Simulation summary

Compound  Space group  System  Functional  Remark  Result
ordered In₀.₅Ga₀.₅As  C222  neutral indium antisite on the arsenic site (site 2 of 2), calculated in a cell of 24 atoms  DFT (r2SCAN)  doubtful: the moment doesn't fit the electron count, so bands are partly filled on this k-mesh  total magnetic moment per cell 0.589 Bohr magnetons; largest atomic spin magnetic moment 0.071 Bohr magnetons
Cr₂O₈Sr₃  R3̄m  neutral oxygen monovacancy (5-fold site), calculated in a cell of 26 atoms  HISS  -  total magnetic moment per cell 6 Bohr magnetons; largest atomic spin magnetic moment 1.641 Bohr magnetons
F₃O₄PSn₃  P1  substitutional nitrogen impurity at the oxygen site (1-fold site), 1 out of 12  DFT (r2SCAN)  -  total magnetic moment per cell 1 Bohr magnetons; largest atomic spin magnetic moment 0.170 Bohr magnetons
Sr₂AlNbO₆ (strontium aluminum niobate)  Fm3̄m  substitutional lead impurity at the aluminum site, 1 out of 4  DFT (PBEsol)  doubtful  total magnetic moment per cell 0.407 Bohr magnetons; largest atomic spin magnetic moment 0.077 Bohr magnetons
CrO₅P  -  substitutional sulfur impurity at the phosphorus site in a sheet, 1 out of 4  HSE12s  -  total magnetic moment per cell 5 Bohr magnetons
CdZnS2  Cm  Bi substituting for Cd (site 1 of 2), 1 in 8  DFT (LDA)  -  total magnetic moment per cell 0.925 Bohr magnetons; largest atomic spin magnetic moment 0.456 Bohr magnetons
As₂Ga₂InSb  I4̄m2  substitutional magnesium impurity at the gallium site, 1 out of 10  hybrid DFT (HSE06)  doubtful  total magnetic moment per cell 0.250 Bohr magnetons; largest atomic spin magnetic moment 0.034 Bohr magnetons
BiNbO4  C2/c  Mo substituting for Nb, 1 in 4  DFT (PBEsol)  -  total magnetic moment per cell 1 Bohr magnetons; largest atomic spin magnetic moment 0.486 Bohr magnetons